First-principles data

With TASK, we obtain for LiRhS2 (lithium rhodium sulfide) (P-3m1) an electron effective mass of 0.63 m_e.